Computed values

SrNi₁₂ [I4/mmm, no. 139]; r2SCAN; average volume per atom 12.3 Å³/atom